[r2SCAN] CsVS2O8 (P-3), neutral S vacancy, 36-atom cell (remark: doubtful: the moment doesn't fit the electron count, so bands are partly filled on this k-mesh): net magnetic moment of the simulation cell (spin only) = 2.748 μ_B, maximum local spin moment = 1.323 μ_B
[PET-OMAD-S+D3(BJ) (machine-learned potential)] Ba2PdS (Imma): volume = 30.7 Å³ per atom
[SevenNet-l3i5 (machine-learned potential)] ScAl3Te6 (R3): modulus of rigidity (Hill average) = 15.47 GPa, polycrystalline Young's modulus (Hill) = 40.44 GPa, highest phonon frequency at q = 0 for the cell used in the calculation = 270.1 1/cm, ΔE_mix vs. R-3 Sc2Te3 and R-3 Al2Te3 = 19.59 meV/atom, Poisson's ratio ν_H in the Hill approximation = 0.307, longitudinal sound velocity v_l (polycrystalline) = 3.242 km/s
[HSE06] Au5Ga2Ge2 (C2/m, no. 12), (110) slab, 10.5 Å thick layer: workfunction = 4.49 eV